compound  space group  method  states at the Fermi level [per eV per atom]
La2Ni3AgSi4  P-4m2  r²SCAN  0.46
Sc3Cu2Zn4  C2/m  r²SCAN  0.51
Zn₂NiCa₃  Pnma, orthorhombic  r²SCAN  0.68
Ga₅Pd₂La  Immm, orthorhombic  r²SCAN  0.29
Nb₂Ti₄Ge₃N₃  C2/c, monoclinic  r²SCAN  0.48
BiIn₂Au₃  Cmcm, orthorhombic  r²SCAN  0.30
Ga₃Ru₂Ni  Cmmm, orthorhombic  r²SCAN  0.22
SnGa₂Ag₆  C2/c, monoclinic  r²SCAN  0.26
K₄Si₂₃ clathrate  -  r²SCAN  0.37
Au₄RhSc  C2/m, monoclinic  r²SCAN  0.54
ZnRh₃Nb₂  P4/mmm, tetragonal  r²SCAN  0.74
CrPtYO₆  P-31c, trigonal  r²SCAN  0.40
AlIrRuY₂  Imm2, orthorhombic  r²SCAN  0.47
FeWNb₆  I4/mmm, tetragonal  r²SCAN  0.75
AuPt₂Mg₆  P-3m1, trigonal  r²SCAN  0.32
AuMnTe₂  P2₁/m, monoclinic  r2SCAN+rVV10  0.31